## 4H-carborundum, iron in an interstitial position, 4H polytype, charge -1, spin 1/2, about C1 symmetry, nucleus: C with 4 Si at 1.80 to 2.03 Å and 1 Fe at 1.98 Å, 1.98 Å from the atom with the most spin
HSE06 results
isotropic ¹³C hyperfine coupling constant: -4.88 MHz
b(¹³C) (where A∥ = a + 2b): 4.28 MHz
atomic spin population (Voronoi partitioning): 0.048 electrons
p contribution to the site's PAW-sphere spin magnetisation: 0.026 electrons

## wurtzite AlN (space group P63mc), C on N's site next to a vacancy of N, charge +3, spin 1/2, about Cs symmetry, nucleus: C with 4 Al at 1.89 to 2.08 Å, part of the defect and with the most spin
DD-PBE0 on HSE06 geometries results
isotropic ¹³C hyperfine coupling constant: 23.3 MHz
b(¹³C) (where A∥ = a + 2b): 55.5 MHz
atomic spin population (Voronoi partitioning): 0.639 electrons